Formula	Symmetry	Functional	Average volume per atom [Å³ per atom]
CuPdNi2Ge2	P4mm	DFT-PBEsol	13.2